r²SCAN gives BiPdSbO6 (P-31c) an average QTAIM charge of Bi of 2.13 e, an average QTAIM charge of Pd of 1.52 e, an average QTAIM charge of Sb of 3.02 e and an average QTAIM charge of O of -1.11 e.

HSE gives Sm2O2(CO3) (Cmcm) (remark: 4f levels left out) a calculated smallest direct gap of 5.71 eV.